First-principles data

| compound | space group | case | theory | remark | surface energy γ [J/m²] |
|---|---|---|---|---|---|
| tetragonal CaScSe2(100) surface | P4/nmm | 4.0-Å-thick slab | DFT-r2SCAN | - | 0.80 |
| tetragonal CrKNa2O4(100) surface | I-42m | 11.5-Å-thick slab | DFT-HSE06 | doubtful: it includes the strain energy of another functional's geometry | 0.43 |